Simulation summary

Rb2NiPdF6 [Fm-3m] by r2SCAN+U -> density ρ 5.10 g cm⁻³, decomposition energy (negative if stable) 3 meV atom⁻¹
Y2AgAu4In [R-3m, #166] by DFT-r2SCAN -> density ρ 11.97 g cm⁻³, atomization energy per atom 4.10 eV atom⁻¹, density of states at the Fermi level 0.453 per eV per atom
UZrN2 [R-3m] by DFT-r2SCAN -> density ρ 11.11 g cm⁻³, decomposition energy (negative if stable) -30 meV atom⁻¹, atomization energy per atom 6.97 eV atom⁻¹, density of states at the Fermi level 0.37 per eV per atom
Tl2SiS3 [P-1, #2] by DFT-r2SCAN -> density ρ 5.42 g cm⁻³, decomposition energy (negative if stable) -10 meV atom⁻¹, atomization energy per atom 3.64 eV atom⁻¹; vs measured: density = 5.62 g/cm³ (triclinic, experimental density)
cubic Laves phase YCo2, non-spin-polarized by DFT-r2SCAN -> density ρ 7.84 g cm⁻³, atomization energy per atom 4.44 eV atom⁻¹, density of states at the Fermi level 0.96 per eV per atom
NiI2 [P-3m1] by r2SCAN+rVV10 -> density ρ 5.91 g cm⁻³, decomposition energy (negative if stable) -179 meV atom⁻¹, atomization energy per atom 2.94 eV atom⁻¹; vs measured: NiI2 (R-3m): cohesive energy = 2.48 eV per atom (heats of formation); NiI2 (hexagonal, R-3m): density = 5.83 g/cm³
RbBaVSe4 [P21/m, #11] by DFT-PBE -> density ρ 4.11 g cm⁻³, decomposition energy (negative if stable) -74 meV atom⁻¹, atomization energy per atom 3.92 eV atom⁻¹
Sc2OsSi2 [C2/m, #12] by DFT-r2SCAN -> density ρ 6.48 g cm⁻³, decomposition energy (negative if stable) 10 meV atom⁻¹, atomization energy per atom 5.98 eV atom⁻¹, density of states at the Fermi level 0.51 per eV per atom